NiIrTe4 (space group P2/m) was studied in r2SCAN+rVV10, where its compression modulus equals 58 GPa.
Within r2SCAN, ZrNbAl2 (space group Pnma) (remark: metallic, and in good metals electrons carry most of the heat) is found to have a bulk modulus divided by modulus of rigidity of 1.81, a longitudinal wave speed cL of 6.28 km s⁻¹, a shear wave velocity of 3.54 km s⁻¹, a mean acoustic wave velocity of 3.94 km s⁻¹, a Debye characteristic temperature of 444 K and a minimum lattice thermal conductivity κ_min of 1.1 W/mK.